r2SCAN+rVV10 predicts that Mg$_4$PoSe$_3$ (P-6m2, No. 187) has a bulk modulus of 60 GPa.
DFT-r2SCAN gives Pd$_{15}$Se$_2$ (Cmmm, No. 65) a bulk modulus of 161 GPa.
r2SCAN+rVV10 predicts that NaMg$_2$GaTe$_4$ (I-42m, No. 121) has a bulk modulus of 33 GPa.
DFT-r2SCAN predicts that Y$_4$C$_3$ (I-43d, No. 220) has a bulk modulus of 81 GPa.
DFT-r2SCAN gives double perovskite lanthanum zinc titanate a bulk modulus of 165 GPa.
DFT-r2SCAN gives KBa$_3$Zn$_3$Al$_2$Si$_{18}$ (P23, No. 195) a bulk modulus of 71 GPa.
r2SCAN+rVV10 gives CsSc$_{16}$Te$_{20}$ (P-6m2, No. 187) a bulk modulus of 24 GPa.
DFT-r2SCAN predicts that Ni$_2$Pt$_3$ (P-1, No. 2) has a bulk modulus of 229 GPa.
DFT-r2SCAN gives Sm$_{23}$Mg$_4$Pt$_7$ (P6$_3$mc, No. 186) a bulk modulus of 55 GPa.
DFT-r2SCAN predicts that CsSi$_{21}$As$_3$ (Pm, No. 6) has a bulk modulus of 48 GPa.
DFT-r2SCAN gives CoGa$_3$(BO$_3$)$_4$ (R-3, No. 148) a bulk modulus of 221 GPa.
r2SCAN+rVV10 gives Cs$_2$LiScCl$_6$ (Fm-3m, No. 225) a bulk modulus of 28 GPa.
r2SCAN+rVV10 gives RbLiBa$_2$Th$_4$CO$_3$F$_{12}$ (Cmme, No. 67) a bulk modulus of 97 GPa.
DFT-r2SCAN gives Al$_4$IrF$_{15}$ (R-3c, No. 167) a bulk modulus of 51 GPa.
DFT-r2SCAN gives lanthanum dialuminide (P6$_3$/mmc, No. 194) a bulk modulus of 69 GPa. Experimentally, LaAl2 (Fd-3m) has a bulk modulus of 69 GPa.
DFT-r2SCAN predicts that NaZr$_3$O$_2$N$_2$ (P6$_3$/mmc, No. 194) has a bulk modulus of 162 GPa.
r2SCAN+U predicts that CrTi17O36 (Cm) has a bulk modulus of 194 GPa.
DFT-PBEsol predicts that CaPd2Ga2 (I4/mmm) has a bulk modulus of 91 GPa.
DFT-r2SCAN predicts that Sc$_3$Zr$_5$Ga$_2$C$_5$Br (R3m, No. 160) has a bulk modulus of 130 GPa.
DFT-r2SCAN gives TaNbSb (P4/nmm) a bulk modulus of 48 GPa.
DFT-r2SCAN gives Mg$_{15}$ZnS$_{16}$ (I-43m, No. 217) a bulk modulus of 61 GPa.
DFT-r2SCAN gives ScNbCoAl$_3$ (P6$_3$mc, No. 186) a bulk modulus of 126 GPa.
r2SCAN+rVV10 predicts that BaHgO2 (P6322) has a bulk modulus of 62 GPa.
DFT-r2SCAN gives Sn$_3$GeO$_8$ (Cmmm, No. 65) a bulk modulus of 216 GPa.